## ordered W₀.₅Mo₀.₅SSe [No. 8]
PET-MAD-S 1.6+D3(BJ) (machine-learned potential) results
mean atomic volume: 19.3 Å3/atom

## mercury vanadium sulfide HgV₂S₄ [No. 227]
DFT (PBEsol) results
mean atomic volume: 19.1 Å3/atom